First-principles data

formula & space group & case & functional & result & measured \\
\hline
triclinic Fe$_3$(AsO$_4$)$_2$(OH)$_2$ & #2 & - & r2SCAN+U & energy of formation -1.50 eV per atom & - \\
SrHg3 & P63/mmc & - & GGA-PBE & net moment 0.00 μB per atom & - \\
monoclinic NbSiBr$_8$ & #12 & - & HSE06 hybrid DFT & computed band gap 1.97 eV & - \\
orthorhombic LiSiP & #63 & - & HSEsol & density 2.09 g/cm³; energy above competing phases 103 meV/atom & - \\
monoclinic CsPbBiF$_6$ & #12 & - & r2SCAN meta-GGA & density 6.53 g/cm³; energy above competing phases 30 meV/atom; cohesive energy 3.90 eV/atom & - \\
perovskite KCoF$_3$ & #221 & bands: r2scan, kelvin: 600 & r2SCAN+DMFT on the frontier bands at 600 K, paramagnetic & paramagnet's gap by DMFT on the frontier bands 6.3 eV; paramagnet's lasting local moment along one axis by DMFT on the frontier bands 3 μB & - \\
tetragonal CaGd$_2$H$_6$ & #139 & - & r2SCAN meta-GGA & net moment 1.64 μB per atom & - \\
Ba2NbO3N & Cmcm & - & DD-r2SCANH with spin-orbit coupling & excess of the least direct gap over the band gap by DD-r2SCANH 0.00 eV & - \\
hexagonal Lu$_5$Ir$_3$ & #193 & - & GGA-PBE & density 13.68 g/cm³; cohesive energy 6.16 eV/atom; states at Fermi level 0.50 per eV per atom & - \\
rhombohedral Sc$_3$Al(BO$_3$)$_4$ & #155 & - & GGA-PBE & net moment 0.00 μB per atom & - \\
monoclinic MnBr$_2$ & #12 & - & r2SCAN+U+rVV10 & density 4.47 g/cm³; energy above competing phases 25 meV/atom & MnBr2 (P-3m1): density 4.385 g/cm³ (298 K, specific gravity 25/4 C) \\
monoclinic GePN$_3$ & #15 & - & r2SCAN+rVV10 & net moment 0.00 μB per atom & - \\